According to rev-vdW-DF2, ZrTaNi4Te6 in Pm has a formation energy of -0.43 eV atom⁻¹.
At the HSE06 hybrid DFT level, PbHgSe2 in P-3m1 (remark: doubtful: it includes the strain energy of another functional's geometry) shows an energy relative to the P3m1 phase of 108.0 meV atom⁻¹.
According to vdW-DF3-opt2, Cu2BiInSe4 in I-42m has a conduction-band effective mass of 0.64 m_0.
According to MACE-MPA-0 (machine-learned potential), Au5GaP in P4/mmm has a GH of 7.06 GPa, a Hill-averaged Young's modulus of 20.66 GPa, a single-crystal elastic constant C11 of 106.7 GPa, a single-crystal elastic constant C12 of 82.77 GPa, a single-crystal elastic constant C13 of 85.64 GPa and a single-crystal elastic constant C33 of 110.7 GPa.